When Sb2CrO2Se3 (space group I4/mmm) is calculated with PBEsol, the C13 is 44.02 GPa, the C33 is 151.7 GPa, the C44 is 26.76 GPa, the highest spin moment of any atom is 2.827 μB, the Poisson's ratio (Voigt–Reuss–Hill average) is 0.310 and the longitudinal wave speed cL in a polycrystal is 4.527 km s⁻¹.
We ran r2SCAN on CoNiCu (space group P4mm, #99) (remark: without LO-TO splitting) and found that its highest phonon wavenumber at q = 0 (without LO–TO splitting) is 287 1/cm.
We ran HSE06 on CsAlS2 (space group C2/c, #15) (+1.6% uniaxial strain along [010]) and found that its theoretical lowest direct band-gap energy E_dir is 4.405 eV.
We ran HISS on Sc2Te (space group I4/mmm, #139) (+3% biaxial strain in the (001) plane) and found that its theoretical E_gap is 0.0 eV.
We ran PET-OMAD-S (machine-learned potential) on CuGeAsTe (space group R3m, #160) (on the lattice of CuSiAsTe) and found that its frequency of the lowest Γ-point optical mode (negative values denote imaginary frequencies) is 35.95 1/cm.
When Y2C3N6 (space group C2/m) (-1.5% biaxial strain in the (001) plane) is calculated with HSE06, the theoretical E_gap is 3.5 eV.
When Ag5Cu3 (space group P4/mmm, #123) is calculated with PBEsol, the formation energy is 0.1 eV atom⁻¹.
When Y2S (space group P63mc) is calculated with r2SCAN, the density of states within about 0.2 eV of the Fermi energy is 0.818 states/eV per atom, the direction-averaged ωp is 2.040 eV, the unscreened plasma energy in the basal plane is 1.917 eV, the unscreened plasma frequency along c is 2.268 eV, the direction-averaged ρλ is 28.08 10⁻¹⁶ Ω m² and the basal-plane ρλ is 30.86 10⁻¹⁶ Ω m².
We ran LDA on PdP2 (space group C2/c) (on the lattice of PdAs2) and found that its theoretical lowest direct band-gap energy E_dir is 0.597 eV.
When TiIrPtAu (space group Pmmm, #47) (on the lattice of TiIrPtNi) is calculated with r2SCAN, the frequency of the lowest Γ-point optical mode (negative values denote imaginary frequencies) is 134.8 1/cm.
We ran LDA on GaB4As5 (space group Cm, #8) and found that its formation energy is 0.0 eV atom⁻¹.
We ran PBEsol on AgIrZn2 (space group I-4m2, #119) and found that its direction-averaged ρλ is 10.26 10⁻¹⁶ Ω m², its basal-plane ρλ is 12.14 10⁻¹⁶ Ω m², its ρλ along the c-axis is 7.838 10⁻¹⁶ Ω m² and its Poisson's ratio (Voigt–Reuss–Hill average) is 0.436.